Simulation summary

MnAu2 in I4/mmm, tetragonal, (001) slab, 17.2 Å film by DFT-PBE -> electronic density of states near the Fermi level (within about 0.2 eV) 0.439 states/eV per atom, spin polarization near the Fermi level -34.63 %, largest on-site spin moment 3.875 μ_B
MnSnGe in P4/nmm, (100) surface, 4.3 Å film by DFT-PBE (remark: not the ground state) -> electronic density of states near the Fermi level (within about 0.2 eV) 0.623 states/eV per atom, spin polarization near the Fermi level -13.59 %, largest on-site spin moment 3.381 μ_B
NiAs-type NiTe, (10-10) slab, 3.4 Å film by DFT (LDA) -> electronic density of states near the Fermi level (within about 0.2 eV) 0.677 states/eV per atom
Nb2CN in Imm2, orthorhombic by DFT (r2SCAN) -> electronic density of states near the Fermi level (within about 0.2 eV) 0.501 states/eV per atom, mean Fermi velocity ⟨vF⟩ 3.535 10⁵ m/s
Fe4Co in C2/c, monoclinic, (001) slab, 6.6 Å film by revPBE (remark: doubtful) -> electronic density of states near the Fermi level (within about 0.2 eV) 2.030 states/eV per atom
FeB-type TiSi in Pnma, orthorhombic, (001) slab, 5.0 Å film by DFT-PBEsol -> electronic density of states near the Fermi level (within about 0.2 eV) 1.253 states/eV per atom
W2Co2BP in Pmn21, (010) surface, 11.7 Å film by PW91 -> electronic density of states near the Fermi level (within about 0.2 eV) 0.841 states/eV per atom
Ba2N in R-3m, rhombohedral, (11-20) slab, 8.1 Å film by DFT-PBEsol -> electronic density of states near the Fermi level (within about 0.2 eV) 0.181 states/eV per atom